DFT results

crystal & symmetry & system & functional & result \\
\hline
SrRhSb & #14 & - & r2SCAN+rVV10 & mean interband ε″ (800–2500 nm) 26 \\
SnTa3S8 & P63mc & - & DFT-r2SCAN & electronic density of states N(EF) with SO coupling 0.35 per eV per atom \\
PdInSn & #216 & 119Sn Mössbauer parameters & DFT-r2SCAN & isomer shift (IS) at the Sn site relative to CaSnO3 or SnO2 2.05 mm/s; quadrupolar splitting for Sn 0.00 mm/s \\
(NH4)2CO3·H2O & Pnma & - & DFT-HSE06 & computed energy gap 6.11 eV \\
Pd5AgAs & #123 & - & DFT-r2SCAN & bare conduction-electron plasma energy Ep 5.19 eV; minimum unscreened plasma energy over polarizations 5.10 eV; −ε′/ε″ (633 nm) 0.30; opaque-surface solar absorptance α_sol 37 %; light transmittance τv of a 10 nm layer 27 %; hyperbolic window width 0.00 eV \\
LaY3Mg & #12 & - & DFT-r2SCAN & normalized volume derivative of the magnetic moment, (V/M)(dM/dV) 0.98; K 36.4 GPa \\
La3MgAg4 & #123 & - & DFT-r2SCAN & optical absorption per unit volume of a small spherical particle in water between 400 and 700 nm 26 μm²/μm³; optical absorption per unit volume of a small spherical particle in water between 700 and 1350 nm 6.0 μm²/μm³ \\
Tl2CaPbO6 & #146 & - & DFT-r2SCAN & Pb 6p PDOS per atom integrated over occupied states 0.9; Pb 6p-band center vs. VBM (occupied states) -2.84 eV; O 2p PDOS per atom integrated over occupied states 5.0; O 2p-band center vs. VBM (occupied states) -1.55 eV \\
CaLaNi2As2 & P-3m1 & - & DFT-r2SCAN & enthalpy of formation -1.05 eV atom⁻¹ \\
Gd2Tl & #194 & - & DFT-r2SCAN & magnetic moment per atom 0.00 μ_B/atom \\
MnPd2Pt5 & I4/mmm & - & DFT-r2SCAN & enthalpy of formation -0.29 eV atom⁻¹ \\
K2UMoO6(IO3)2 & #14 & - & DFT-r2SCAN & convex hull distance ΔE_hull 0.0 meV per atom; cohesive energy 4.51 eV atom⁻¹; mass per unit volume 4.54 g/cc; formation energy with SOC -1.761 eV atom⁻¹ \\